Calculated properties

According to HSE06 hybrid DFT, the (110) face of Hf5TaFe4 (space group P4/mmm, tetragonal) (8.8 Å film) (remark: doubtful: it includes the strain energy of another functional's geometry) has an E_surf of 2.64 J m⁻².